Computed values

When VNbMoP3 [R3] (-0.8% biaxial strain in the (0001) plane) is calculated with DFT (PBEsol), the average volume per atom is 14.1 Å^3/atom.